## amorphous InGaZnO4, O atom (bonded to 1 In and 2 Zn; 3.77 Å from the defect) at an O vacancy holding two H (charge +2; as one H on metal and a hydroxyl; the missing O was bonded to 3 In; nearest metals In at 2.0 Å, In at 2.1 Å, In at 2.3 Å, Zn at 3.1 Å and In at 3.2 Å)
DFT (r2SCAN) results
remark: not checked against measurements; a learned potential made the glass; without the cell's charged background, about 0.2 eV higher per unit of positive charge; with the core hole its sign may differ
O 1s XPS binding energy shift (initial-state approximation) referenced to the mean of all O sites in the defect-free film: -0.32 eV
O 1s binding energy shift without final-state effects, relative to the same atom in the absence of the defect: 0.20 eV